Calculated properties

crystal, symmetry, system, functional, remark, CBM effective mass [m_0]
La2MoO6, I-42m, -, DFT (PBEsol), doubtful, 1.98
Cu2TiSe2Te, Imm2, -3% biaxial strain in the (001) plane, SCAN+rVV10, -, 0.96
SrSn3Ti4O12, Amm2, "-1.5% uniaxial strain along [010], other dimensions held", r2SCAN meta-GGA, doubtful, 1.30
Ba4AsTe2I, I4/mmm, on the lattice of Ba4SbTe2I, mBEEF, -, 0.43
Tl2PbBr4, C2/m, "-3.6% uniaxial strain along [100], other dimensions held", DFT (PBEsol), -, 0.24
Be2Zn3Te5, R3m, -, r2SCAN+D4, -, 0.41
Sr2ZnNSb, P21/m, -, MGGAC, -, 0.67
C4H7I2NS2, Cc, at 2.5 GPa, rVV10, doubtful, 7.30
KLiMnO2, C2/m, spins ferromagnetic, r2SCAN meta-GGA, -, 0.44
KLaSiSe2S2, P21, -, SCAN+rVV10, -, 1.52
C26H12S8, P-1, at 2 GPa, vdW-DF, doubtful, 1.91
C2H6Hg, P21/c, +1.12% shear strain between [001] and [010], HLE17, -, 1.51
Cu2ZnCdGa2S6, P1, +1.2% biaxial strain in the (001) plane, DFT-LDA, -, 0.11
Ca2TiO4, P4122, "+1.5% uniaxial strain along [001], other dimensions held", r2SCAN meta-GGA, -, 1.48
Ag2VPO6, C2/m, +2% biaxial strain in the (100) plane, DFT (PBEsol), doubtful, 4.01
LaSH, P-6m2, -, r2SCAN meta-GGA, -, 0.41
Rn, P63/mmc, -, r2SCAN+D3(BJ), -, 0.32
SrNb2O6, P-31m, "-2.4% biaxial strain in the (0001) plane, other dimensions held", r2SCAN meta-GGA, -, 1.45
PbCO3, Pmmn, -, HSE06 hybrid DFT, doubtful, 2.74
C4Si, R3m, -, GFN1-xTB (tight binding), -, 0.77
r-BN, R3m, +4.5% shear strain between [1-100] and [11-20], HSE06 hybrid DFT, -, 0.47
Zn2SeS, Pmc21, -, HSE06 hybrid DFT, -, 0.16
Mg4ZnS5, R3m, +1.5% uniaxial strain along [11-20], DFT-LDA, -, 0.23
RbLiH2Br2Cl2, C2, -, DFT-LDA, -, 0.38